## Tl4AtBr3 [Cmmm]
r2SCAN+rVV10 results
electric field gradient (EFG) V_zz at astatine nuclei: 3.38 ×10²¹ V/m²
(V_xx − V_yy)/V_zz at the At site: 0.92

## Sr4Ca4Mg [I4/mmm]
r2SCAN results
electric field gradient (EFG) V_zz at strontium nuclei: 0.64 ×10²¹ V/m²
(V_xx − V_yy)/V_zz at the Sr site: 0.55
size of the Sr NMR quadrupolar coupling C_Q: 4.75 MHz
Sr NQR frequency ν_NQR (highest line): 0.772 MHz
electric field gradient (EFG) V_zz at calcium nuclei: -0.22 ×10²¹ V/m²
(V_xx − V_yy)/V_zz at the Ca site: 0.15

## BaMg9Pt2 [I41/amd]
r2SCAN results
electric field gradient (EFG) V_zz at barium nuclei: -1.69 ×10²¹ V/m²
(V_xx − V_yy)/V_zz at the Ba site: 0.00
size of the Ba NMR quadrupolar coupling C_Q: 9.67 MHz
Ba NQR frequency ν_NQR (highest line): 4.83 MHz

## Ba2AgPtO6 [I4/m]
r2SCAN results
electric field gradient (EFG) V_zz at silver nuclei: -4.60 ×10²¹ V/m²
(V_xx − V_yy)/V_zz at the Ag site: 0.02
electric field gradient (EFG) V_zz at barium nuclei: -9.36 ×10²¹ V/m²
(V_xx − V_yy)/V_zz at the Ba site: 0.01
size of the Ba NMR quadrupolar coupling C_Q: 53.4 MHz
Ba NQR frequency ν_NQR (highest line): 26.7 MHz

## BaCa2Al [P4mm]
r2SCAN results
electric field gradient (EFG) V_zz at barium nuclei: -5.24 ×10²¹ V/m²
(V_xx − V_yy)/V_zz at the Ba site: 0.00
size of the Ba NMR quadrupolar coupling C_Q: 29.9 MHz
Ba NQR frequency ν_NQR (highest line): 14.9 MHz
electric field gradient (EFG) V_zz at aluminum nuclei: -1.09 ×10²¹ V/m²
(V_xx − V_yy)/V_zz at the Al site: 0.00

## SrZr2Pt2 [I4/mmm]
r2SCAN results
electric field gradient (EFG) V_zz at strontium nuclei: 4.57 ×10²¹ V/m²
(V_xx − V_yy)/V_zz at the Sr site: 0.00
size of the Sr NMR quadrupolar coupling C_Q: 33.7 MHz
Sr NQR frequency ν_NQR (highest line): 5.62 MHz
electric field gradient (EFG) V_zz at zirconium nuclei: 9.57 ×10²¹ V/m²
(V_xx − V_yy)/V_zz at the Zr site: 0.00

## NaHgAlCl6 [C2]
r2SCAN+rVV10 results
electric field gradient (EFG) V_zz at sodium nuclei: -0.66 ×10²¹ V/m²
(V_xx − V_yy)/V_zz at the Na site: 0.78
size of the Na NMR quadrupolar coupling C_Q: 1.65 MHz
Na NQR frequency ν_NQR (highest line): 0.907 MHz
electric field gradient (EFG) V_zz at aluminum nuclei: -2.02 ×10²¹ V/m²
(V_xx − V_yy)/V_zz at the Al site: 0.53

## Sc2WCo5B2 [P4/mbm]
r2SCAN results
electric field gradient (EFG) V_zz at boron nuclei: -0.15 ×10²¹ V/m²
(V_xx − V_yy)/V_zz at the B site: 0.55
size of the B NMR quadrupolar coupling C_Q: 0.144 MHz
B NQR frequency ν_NQR (highest line): 0.075 MHz

## WRh2Pt [Ama2]
r2SCAN results
electric field gradient (EFG) V_zz at tungsten nuclei: -7.81 ×10²¹ V/m²
(V_xx − V_yy)/V_zz at the W site: 0.41

## TlAg2InTe4 [I-4]
r2SCAN+rVV10 results
electric field gradient (EFG) V_zz at thallium nuclei: -0.87 ×10²¹ V/m²
(V_xx − V_yy)/V_zz at the Tl site: 0.00
electric field gradient (EFG) V_zz at indium nuclei: 0.29 ×10²¹ V/m²
(V_xx − V_yy)/V_zz at the In site: 0.00
size of the In NMR quadrupolar coupling C_Q: 5.38 MHz
In NQR frequency ν_NQR (highest line): 0.897 MHz

## K3InCl4 [Cmmm]
r2SCAN+rVV10 results
electric field gradient (EFG) V_zz at indium nuclei: 0.36 ×10²¹ V/m²
(V_xx − V_yy)/V_zz at the In site: 0.73
size of the In NMR quadrupolar coupling C_Q: 6.77 MHz
In NQR frequency ν_NQR (highest line): 1.08 MHz

## ordered Hf0.6Zr0.4 [Cmcm]
r2SCAN results
electric field gradient (EFG) V_zz at zirconium nuclei: 5.05 ×10²¹ V/m²
(V_xx − V_yy)/V_zz at the Zr site: 0.09
size of the Zr NMR quadrupolar coupling C_Q: 21.5 MHz
Zr NQR frequency ν_NQR (highest line): 6.44 MHz